Computed values

| compound | space group | system | method | remark | result |
|---|---|---|---|---|---|
| CB4Cl6O | #160 | - | MS1 | doubtful: it includes the strain energy of another functional's geometry | formation energy -0.74 eV/atom |
| C3H3BrN2O3 | #11 | +1% isotropic strain within the (100) plane | HSE06+D3 | - | computed smallest direct gap 4.329 eV; ΔE vs. the undeformed cell 0.043 meV atom⁻¹; average in-plane normal stress (+ tensile, − compressive) 0.206 GPa |
| MoFe3 | #223 | - | DFT-PBEsol | - | B0 236 GPa |
| Al2NiCo2Ru | #156 | at a pressure of 2.5 GPa | DFT (LDA) | - | net spin moment 0.15 μB/atom |